At the DFT-r2SCAN level, the (001) surface of Cu2CdSnTeS3 (Cm) (remark: may be polar) shows a surface formation energy of 0.78 J/m^2.

According to r2SCAN+rVV10, a Ga₂PbTe(001) slab (#122) has a surface formation energy of 0.55 J/m^2.